First-principles data

An O atom (bonded to 3 In and 1 Ga; 3.10 Å from the defect) at an O vacancy (charge +2; the missing O was bonded to 2 Ga and 1 Zn; nearest metals Zn at 2.3 Å, Ga at 2.5 Å, Ga at 2.7 Å, In at 3.3 Å and Ga at 3.8 Å) in low-density amorphous structure of InGaZnO4 at 5.24 grams per cubic centimetre was studied in r²SCAN (remark: such values missed their lab check; a learned potential made the glass; includes a lasting rearrangement of the glass), where its C_Q(¹⁷O) equals 3.50 MHz and its quadrupolar asymmetry parameter η_Q equals 0.29. polar orthorhombic (Pca21) ZrO2 with Ti on 6.25% of the cation sites (stress-free, one quasi-random Zr30Ti2O64 cell, single domain, axis 1 the long one and 3 along the polarization as counted from fluorite) was studied in r²SCAN (remark: not checked against measurements), where its elastic constant C11 equals 279 GPa, its elastic constant C22 equals 364 GPa, its elastic constant C33 equals 364 GPa, its elastic constant C23 equals 109 GPa, its elastic constant C13 equals 67 GPa and its elastic constant C12 equals 95 GPa. The reaction N-H* + Ru(tmm)(CO)3 → N-Ru(CO)3(tmm·H)* (Ru(tmm)(CO)3 = tricarbonyl(trimethylenemethane)ruthenium) at a full inhibitor layer of 2,2,6,6-tetramethyl-3,5-heptanedione (enol) (bound by Hthd + NH2* → C11H19O2* + NH3; 1.7 per nm²), less one molecule per cell, on a-Si3N4 slab terminated by NH2 (4.3 nm⁻²) and NH (4.3 nm⁻²) (1.16 nm² periodic slab model) was studied in rev-vdW-DF2//r2SCAN+rVV10 (remark: not checked against measurements; its edge-sharing tetrahedra may be unusually reactive; one patch of a glass that a learned potential made; the reference layer relaxed to a lower form; the slab has a lower form), where its energy change of reaction from isolated reactants to adsorbed products equals 0.05 eV. A C atom (in C9H24HfN3; bonded to 3 H and C; C-C 1.53 Å; one of 2 alike) of the adsorbed product of the step Hf(NEtMe)4 → Hf(NEtMe)3* + NEtMe* on clean (-111) face of HfO2 in the monoclinic phase (coverage = 0.76/nm2) was studied in r2SCAN ΔSCF on r2SCAN+rVV10 geometries (remark: its lab check passed, but had no case like this; the product may have lower forms), where its C 1s XPS peak position on a binding-energy scale zeroed at the adsorbate-free surface's vacuum level and calibrated with one measured line equals 290.26 eV. elimination of neutral NH3 from gaseous Ru(CO)4(NH3)⁻ (a loosely bound anionic complex) to form Ru(CO)4⁻ was studied in ωB97M-V//ωB97X-D3(BJ) (remark: not checked against measurements), where its dissociation energy at 0 K equals 0.19 eV. Within a collision-limit estimate on ωB97M(2)//PBE0-D3(BJ), the gas-phase reaction NiCp2 → NiCp + Cp (remark: not checked against measurements) is found to have an upper bound on log10(k∞/s⁻¹) at 200 °C of -19.9, an upper bound on log10(k∞/s⁻¹) at 300 °C of -12.9 and an upper bound on log10(k∞/s⁻¹) at 400 °C of -8.0. Within r²SCAN, an O atom (bonded to 3 Ga; 2.93 Å from the defect) at interstitial H (charge +1; as a hydroxyl; nearest metals Ga at 2.4 Å, Ga at 2.5 Å, Ga at 2.7 Å, Ga at 3.1 Å and Ga at 3.3 Å) in amorphous Ga2O3 (remark: not checked against measurements; a learned potential made the glass; includes a lasting rearrangement of the glass; without the cell's charged background, about 0.2 eV higher per unit of positive charge; with the core hole its sign may differ) is found to have an O 1s BE shift (initial state only) vs. mean O BE of the defect-free film of 0.37 eV and an O 1s binding energy shift without final-state effects, relative to the same atom in the absence of the defect of 0.01 eV. Within r²SCAN, Zn-Zr co-doped wurtzite AlN with 25% Zn and 25% Zr on the cation sites (zero stress, single Al24Zn12Zr12N48 SQS, monodomain state) (remark: the same calculation in r2SCAN+rVV10 missed its lab check) is found to have a 33 component of the piezoelectric strain tensor d of 22.3 pm/V, a 31 component of the piezoelectric strain tensor d of -8.0 pm/V, a 15 component of the piezoelectric strain tensor d of -3.3 pm/V and a d33,f of a substrate-clamped film along the c axis of 12.92 pm/V. Within r2SCAN with semicore states, an In atom (bonded to 6 O at 2.13 to 2.37 Å) in amorphous mixed oxide of indium, gallium and zinc in the atomic proportions 1:1:2 (defect-free quenched configuration #3) (remark: such values missed their lab check, which had only other elements; a learned potential made the glass) is found to have a ¹¹⁵In quadrupolar coupling constant C_Q of -131 MHz. Within r²SCAN, substitutional Zr at the Al site of the Σ5 (210)[001] symmetric tilt grain boundary in CsCl-type NiAl (solute replacing Al at 3.5 Å from the GB plane, coverage of 1 atom per 0.73 nm²) (remark: not checked against measurements) is found to have a solute binding energy relative to a substitutional site in bulk NiAl, negative if bound of 0.11 eV. An N atom (bonded to 3 W of the surface) of reacted NF3 (split into N (on W) and 3 × F (on W)) on clean W(110) surface (coverage = 0.88/nm2) was studied in RPBE ΔSCF on r2SCAN+rVV10 geometries (remark: its lab check passed, but had no case like this; other products may be lower), where its N 1s core-level binding energy relative to E_F (calibrated against one experimental peak) equals 396.38 eV. Within ωB97M-V//ωB97X-D3(BJ), the splitting of a free CFClBr2 molecule into neutral CClBr2 and F fragments (remark: not checked against measurements) is found to have a D_0 of 4.50 eV. intermediate IM2 in the attack of H3PO4 on NbO(OH)2-ONbO(OH)2 (a molecular model of Nb2O5) leading to Nb–O cleavage in water (3 further explicit waters, etchant at 1 mol/L, a path on which the metal first binds the new group; at this point: with the bond whole and a new group other than water on the metal) was studied in B3LYP-D4/C-PCM, where its length of the Nb–O bond to the leaving group equals 1.966 Å. The reaction SiH4(g) → SiH3* + H* (dissociative adsorption) at the two atoms of one dimer (bare As and bare As) on bare GaAs (001) slab with a c(4×4)β surface reconstruction (site: central dimer of a block, cell area: 1.28 nm²) was studied in rev-vdW-DF2//r2SCAN+rVV10 (remark: not checked against measurements; other bonds change too), where its reaction energy from separated reactants to product equals 0.72 eV. Within r2SCAN+rVV10, a (001)-oriented SrRuO3/P4mm-PbTiO3/SrRuO3 heterostructure with SrO-terminated electrodes under short-circuit boundary conditions (21 cation planes thick, ending in TiO2, cubic perovskite SrRuO3 strained to fit the film, abrupt single-domain model, planes counted from the interface that the polarization points away from) (remark: not checked against measurements) is found to have an out-of-plane polar cation–anion displacement in cation layer 1 of 0.21 Å, an out-of-plane polar cation–anion displacement in cation layer 2 of 0.22 Å, an out-of-plane polar cation–anion displacement in cation layer 3 of 0.19 Å, an out-of-plane polar cation–anion displacement in cation layer 4 of 0.23 Å, an out-of-plane polar cation–anion displacement in cation layer 5 of 0.19 Å and an out-of-plane polar cation–anion displacement in cation layer 6 of 0.23 Å. Within LDA, an antiparallel bilayer of WS2 on MoS2 midway between AbA BaB and AbA CbC stacking (sites lettered from the bottom, anions in capitals, strained to a common lattice) (remark: not checked against measurements) is found to have a stacking energy relative to AbA BaB of 27.47 meV per unit cell, a d_int (distance between the layers' facing atomic planes) of 3.100 Å and a ΔV (top vacuum − bottom vacuum) of 33.9 mV. Within HISS, a Si dangling bond (backed by three Si, a centre of the Pb family) near the interface of SiO2 on Si(001) (model 4) (1.3 Å into the Si from interface 1, total charge 0, reaction: Si• + H2 → Si-H + H) (remark: one path at one site in one model; the released atom ends up bonded, not free; the same calculation in HSE06 missed its lab check) is found to have an initial-state energy relative to the isolated neutral dangling bond and gas-phase H2 of 0.41 eV, an energy at the top of the minimum-energy path relative to the unreacted neutral dangling bond and isolated H2 of 1.16 eV, a final-state energy on the reaction path, measured from the unreacted neutral dangling bond and isolated H2 of 0.65 eV and a ΔE_rxn (separated reactants → separated products) of 1.04 eV. Within HSE, a Cl-on-O substitution in monoclinic ZrO2 in P2_1/c (charge 0, spin 1/2, on the O site with 3 Zr at a mean 2.09 Å, about C1 symmetry, nucleus: Zr with 7 O at 2.06 to 2.30 Å, 5.58 Å from the atom with the most spin) (remark: hardly checked against measurements for such a metal; much of the isotropic part may be the PAW potential's error; the isotropic part is numerically unsure by about 3 MHz; the orbital term is left out, and may be large; the isotropic part lacks core polarization) is found to have an isotropic hyperfine parameter a for zirconium-91 of -5.10 MHz. Within transition-state theory on PBEsol with r2SCAN+rVV10's prefactor, an isolated Ru adatom on 1 ML pseudomorphic Mo/Ru(0001) (remark: not checked against measurements; the added element's arrangement is assumed) is found to have an adatom hop rate per path along the easy diffusion direction at 25 °C of 51000 s⁻¹, an adatom hop rate per path along the easy diffusion direction at 100 °C of 1.8e+06 s⁻¹, an adatom hop rate per path along the easy diffusion direction at 250 °C of 1.1e+08 s⁻¹ and an adatom hop rate per path along the easy diffusion direction at 400 °C of 1e+09 s⁻¹. Within transition-state theory on r2SCAN+rVV10, the reaction SiH3CH3(g) → SiH2CH3* + H* (dissociative adsorption) at the two atoms of one dimer (bare Ge and bare Ge) on chlorine-passivated (2×1) reconstruction of the germanium (001) surface, outside the reaction site (2.56 nm² simulation cell) (remark: this method missed its lab check on barriers) is found to have a lg(r/s⁻¹) per free surface site, gas → TS, 1 Torr, 300 °C of 2.8, a lg(r/s⁻¹) per free surface site, gas → TS, 1 Torr, 400 °C of 2.7, a lg(r/s⁻¹) per free surface site, gas → TS, 1 Torr, 500 °C of 2.6, a log₁₀ of the first-order rate constant for reaction from the adsorbed state, in s⁻¹, at 300 °C of 6.2, a log₁₀ of the first-order rate constant for reaction from the adsorbed state, in s⁻¹, at 400 °C of 7.2 and a log₁₀ of the first-order rate constant for reaction from the adsorbed state, in s⁻¹, at 500 °C of 7.9. A Co-on-Mg substitution in MgO (lowest-energy structure taken separately for each charge) was studied in r²SCAN (remark: the supercell may bias an open shell's anisotropy; a doubtful electronic state; not checked against measurements), where its elastic dipole P at charge 0, with P_ij = P δ_ij (positive for expansion of the host) equals 0.5 eV. Within transition-state theory on optB88-vdW//r2SCAN+rVV10, (cyclopentadienyl)tris(dimethylamido)hafnium adsorbed on a full inhibitor layer of 1,2,4-triazole (bound by triazole + OH* → C2H2N3* + H2O; 3.4 per nm²) on OH-terminated amorphous SiO2 (4.1 OH nm⁻²) (in-plane cell area 1.45 nm², pressure of the gas 10 Pa) (remark: not checked against measurements; one patch of a glass that a learned potential made; the slab has a lower form; with estimated vibrations) is found to have a log10 θ_mol,eq (fractional, non-reactive) at 250 °C of -5.1. wurtzite AlN doped with 16.7% B on the cation sites ((0001)-oriented film at -1% biaxial strain, single Al40B8N48 special quasirandom structure) was studied in GGA-PBEsol (remark: not checked against measurements), where its ε_⊥(0) relative to c at fixed strain equals 8.71 and its ε_33^S (static) equals 10.46. dissociative electron attachment to gas-phase HfFCl3 yielding F⁻ and HfCl3 was studied in CCSD(T)//ωB97X-D3(BJ) (remark: not checked against measurements), where its E_th (thermochemical, 0 K) equals 3.52 eV. thermally activated atomic layer deposition of TiAl on (110)-oriented, aluminum-terminated gamma TiAl via a TiI4–AlH(CH3)2 pulse sequence (doses: 10 Pa for 2 s then 100 Pa for 10 s, with 5 s purges) was studied in a mean-field microkinetic model on rev-vdW-DF2 (worse than guessing on published processes) (remark: this model missed its lab check; some by-products' volatility is assumed; saturation is unsure, as dense layers rebuild the surface; growth, off the film's composition, with solid TiC favoured; the amount may depend on the film's assumed reach; the co-reactant alone keeps depositing its own metal), where its net Al GPC at 300 °C equals 27 atoms/nm² and its net Ti GPC at 300 °C equals 8.4 atoms/nm². Within rev-vdW-DF2, graphene-supported Sb_4 cluster (non-reacted adsorption configuration) (remark: the same calculation in r2SCAN+rVV10 missed its lab check) is found to have an energy of the heaped or upright form less the flat-lying form of -1.75 eV. a free-standing (11-20) film of 8 cation layers cut from α (corundum, R-3c) Al2O3 (indexed on a 4.8 × 4.8 × 13.0 Å cell, bare) was studied in r2SCAN+rVV10 (remark: not checked against measurements), where its mean cation–O bond length for 2-coordinate O at the surface equals 1.73 Å, its mean Bader charge of 2-coordinate oxygen at the surface equals -1.62 e, its mean cation–O bond length for 3-coordinate O at the surface equals 1.84 Å, its mean Bader charge of 3-coordinate oxygen at the surface equals -1.65 e, its mean cation–O bond length for 4-coordinate O at the surface equals 1.96 Å and its mean Bader charge of 4-coordinate oxygen at the surface equals -1.68 e. gaseous W(OH)2 (name: dihydroxotungsten) was studied in ωB97M-V//ωB97X-D3(BJ), where its weight of W-centered 6s orbitals in the relaxed anion's excess-electron orbital equals 67 %, its weight of W-centered 5d orbitals in the relaxed anion's excess-electron orbital equals 24 %, its fraction of the excess-electron orbital not spanned by the occupied free-atom shells at the anion equilibrium geometry equals 6 % and its RMS radius of the excess-electron orbital in the relaxed anion equals 2.2 Å. the protonolysis reaction NbBr5(g) + N2H4(g) → Nb(NH2NH)Br4(g) + HBr(g) was studied in PBE0-D3(BJ)//ωB97X-D3(BJ) (remark: the same calculation in ωB97M-V missed its lab check on transition metals' reaction enthalpies), where its enthalpy change of the reaction at 298 K equals -38.6 kJ/mol. the reaction Al(CH3)3I* + Cu* → Al(CH3)2I* + Cu(CH3)* on Al-terminated θ-CuAl2(001) was studied in harmonic transition-state theory on RPBE//rev-vdW-DF2 (remark: the surface itself rearranges; only an estimate, as no saddle converged), where its log10(k_f/s⁻¹) at 200 °C, per site at unit coverages equals 3.3, its log10(k_f/s⁻¹) at 300 °C, per site at unit coverages equals 5.0 and its log10(k_f/s⁻¹) at 400 °C, per site at unit coverages equals 6.3. the gas-phase reaction e + LaI3 → LaI2 + I⁺ + 2e was studied in PBE0-D3(BJ)//ωB97X-D3(BJ) (remark: not checked against measurements; includes a large, rough spin-orbit shift), where its E_th (thermochemical, 0 K) equals 14.23 eV. Interstitial Tc in Si (total magnetic moment 1 μB for q = 0 and 2 μB for q = -1) was studied in HISS (remark: such values missed their lab check), where its luminescence band width at 0 K for capture of an electron by the defect with charge 0 equals 0.05 eV and its FWHM at 0 K of the luminescence from hole capture by a centre of charge -1 equals 0.06 eV.